{"formula": "Cs2Mn3Se4 (cesium manganese selenide)", "sg": "Ibam", "xc": "PBEsol+DMFT", "remark": "not the ground state", "largest lasting moment of a d shell in the paramagnet [μB]": 4.802, "largest instantaneous moment of a d shell [μB]": 4.823}